Computed values

| crystal | symmetry | theory | magnetic moment [μB per atom] |
|---|---|---|---|
| PtSnSi22O48 | C2/m | r²SCAN0 | 0.00 |